First-principles data

compound & system & method & remark & surface stress along the 5.24 Å cell edge (tensile positive) [N/m] & surface stress τ transverse to the 5.24 Å unit-cell edge (τ > 0 tensile) [N/m] & unsigned shear surface stress along the cell's 5.24 Å side [N/m] \\
\hline
a free-standing (001) film of 4 cation layers cut from antipolar orthorhombic (Pbca) Hf0.5Zr0.5O2 & indexed on a 10.0 × 5.2 × 5.1 Å cell, Hf and Zr in alternate planes, bare & r²SCAN+rVV10 & not checked against measurements & 0.58 & 0.84 & 0.00 \\
vacuum-separated ZrO2 (010) slab containing 6 cation planes and constructed from the antipolar orthorhombic structure (space group Pbca) & clean surfaces, biaxial strain ε = +3%, indices of the 10.1 × 5.3 × 5.1 Å bulk cell & r²SCAN+rVV10 & not checked against measurements; it may have no barrier to the lower form; only metastable & -5.46 & -3.67 & 1.21 \\